Calculated properties

Hg1 O6 Te1 Zr1 in P312 | r2SCAN | calculated least direct gap 2.33 eV
Ac2 Hf1 Mg1 O6 in P21/c | HSE06 (remark: without LO-TO splitting) | highest zone-center phonon frequency 782 cm-1
Na2 Pd1 Se1 Te1 in Cmc21 | r2SCAN (remark: without LO-TO splitting) | highest zone-center phonon frequency 218 cm-1
Br4 Ca3 F4 Sr1 in P4mm | vdW-DF3-opt2 | density 4.17 g/cm³ | energy above competing phases 11 meV/atom
Ca1 N1 Pd1 in P42/mmc | linear response in PBEsol | electron-phonon coupling λ 0.13
Ag1 Na1 Se4 W1 in I222 | HSE06 | calculated band gap 1.4 eV
SrPtGe in I41md | r2SCAN | volume 24 Å³/atom
Co2(CN2)3 in R-3c | r2SCAN (remark: without LO-TO splitting) | highest zone-center phonon frequency 2104 cm-1
NaScTe2 in I41/amd | r2SCAN | electronic permittivity 9.12 | lowest optical vibration 46 cm⁻¹ | highest vibration at Γ, with the longitudinal shift 256 cm⁻¹ | largest principal refractive index 3.05 | largest principal Born charge of Sc 4.75 e
Hf1 Ta1 Ti4 in P6/mmm | PBEsol, at 300 K with vibrations | volume at 300 K with vibrations by PBEsol 17.70 Å³ per atom
Cu1 Ge1 O7 Tb3 in P63 | r2SCAN (remark: without LO-TO splitting) | highest zone-center phonon frequency 782 cm-1
NaLaOS in P4/nmm | r2SCAN | electronic permittivity 4.52
Br1 I1 Zn1 in P2221 | DD-RSH-CAM with spin-orbit coupling | calculated band gap 4.8 eV
Ca2 Ga2 I1 in P63/mmc | r²SCAN+rVV10 | volume 27 Å³/atom
Bi1 Nb1 O4 in C2/c | HSE06 | calculated band gap 3.7 eV; vs measured: Bi1 Nb1 O4 (phase not stated): band gap 3.5 eV
ZnTe in F-43m | r²SCAN+rVV10 | static dielectric constant 10; vs measured: static permittivity 9.67 (sphalerite)